Calculated properties

Ga5N4As in R3m by DFT (PBEsol) => average DOS within approximately ±0.4 eV of the Fermi level 0.140 states/eV per atom
PdCu4Sb in F-43m, v_Sb^0, 24-atom cell by r2SCAN meta-GGA => average DOS within approximately ±0.4 eV of the Fermi level 0.387 states/eV per atom
Ni6CuGe in P-6m2, Pt_Ni (site 1 of 2), 1 in 18 by r2SCAN meta-GGA => average DOS within approximately ±0.4 eV of the Fermi level 0.932 states/eV per atom, DOS spin polarization near EF -51.65 %, total magnetic moment per cell 7.048 μB, largest local spin magnetic moment μ_spin 0.505 μB
hcp Al by DFT-LDA => average DOS within approximately ±0.4 eV of the Fermi level 0.406 states/eV per atom
LiNi2P2 in I4/mmm, v_P^0, 25-atom cell by HSE06 hybrid DFT => average DOS within approximately ±0.4 eV of the Fermi level 0.380 states/eV per atom
Mg4Ni2PdCu in C2/m by DFT (PBEsol) => average DOS within approximately ±0.4 eV of the Fermi level 0.458 states/eV per atom, enthalpy of mixing ΔH_mix from the R-3m end members Mg4Pd3Cu and Mg4Ni3Cu 6.749 meV atom⁻¹
Pd2In3 in P-3m1, Mo_In (11-fold site), 1 in 18 by HSE06 hybrid DFT => average DOS within approximately ±0.4 eV of the Fermi level 0.280 states/eV per atom, DOS spin polarization near EF 3.60 %, total magnetic moment per cell 3.098 μB, largest local spin magnetic moment μ_spin 2.749 μB
Ta2V3Rh in P63/mmc, Ti_Ta, 1 in 12 by HSE06 hybrid DFT => average DOS within approximately ±0.4 eV of the Fermi level 0.638 states/eV per atom
V2HfTa2C5 in R3m, N_C (next to 3 Hf and 3 Ta), 1 in 20 by DFT (PBEsol) => average DOS within approximately ±0.4 eV of the Fermi level 0.392 states/eV per atom
SrCoGe2 in R-3m, v_Sr^0, 32-atom cell by r²SCAN+rVV10 => average DOS within approximately ±0.4 eV of the Fermi level 0.481 states/eV per atom, DOS spin polarization near EF -34.44 %, largest local spin magnetic moment μ_spin 1.175 μB
TaRh in P4/nmm, Mo substituting for Ta, 1 in 16 by DFT (PBEsol) => average DOS within approximately ±0.4 eV of the Fermi level 0.838 states/eV per atom
FePd6Zn5 in C2/m by HSE06 hybrid DFT => average DOS within approximately ±0.4 eV of the Fermi level 0.196 states/eV per atom, DOS spin polarization near EF -4.25 %, largest local spin magnetic moment μ_spin 3.560 μB
Ta2IrGa3 in P63/mmc, v_Ir^0, 36-atom cell by r2SCAN meta-GGA (remark: doubtful: the average over energy may be far from the value at the Fermi level itself, and can even change the other way) => average DOS within approximately ±0.4 eV of the Fermi level 0.473 states/eV per atom
Al5S6 in C2/m by TASK => average DOS within approximately ±0.4 eV of the Fermi level 0.221 states/eV per atom
TaTcIrAl in F-43m, Nb substituting for Ta, 12.5% Nb by r²SCAN+SOC => average DOS within approximately ±0.4 eV of the Fermi level 0.051 states/eV per atom
ZrSc7Si in Fmm2 by optB88-vdW => average DOS within approximately ±0.4 eV of the Fermi level 1.520 states/eV per atom
Ti2CuAl3 in P3m1 by r²SCAN-L => average DOS within approximately ±0.4 eV of the Fermi level 0.702 states/eV per atom
AuSb in Pnma, In substituting for Sb, 1 in 16 by DFT (PBEsol) => average DOS within approximately ±0.4 eV of the Fermi level 0.379 states/eV per atom
ZrPtSi2 in P21/m by HSE06 hybrid DFT => average DOS within approximately ±0.4 eV of the Fermi level 0.183 states/eV per atom
Sc2IrO6 in P42/mnm, v_O^0 (site 1 of 2), 36-atom cell by HSEsol (remark: doubtful: the run may have ended in a false, metastable or unconverged electronic or spin state) => average DOS within approximately ±0.4 eV of the Fermi level 0.251 states/eV per atom
Ti2Rh in I4/mmm, Sb_Ti, 25% Sb by DFT-LDA => average DOS within approximately ±0.4 eV of the Fermi level 0.817 states/eV per atom
FeSi in Pm-3m by DFT-LDA => average DOS within approximately ±0.4 eV of the Fermi level 0.495 states/eV per atom
ZrSe3 in P21/m by rVV10 (remark: doubtful: the average over energy may be far from the value at the Fermi level itself, and can even change the other way) => average DOS within approximately ±0.4 eV of the Fermi level 0.115 states/eV per atom
CdSn7O8 in Pmm2, H_i^0, 32-atom cell by DFT-LDA => average DOS within approximately ±0.4 eV of the Fermi level 0.093 states/eV per atom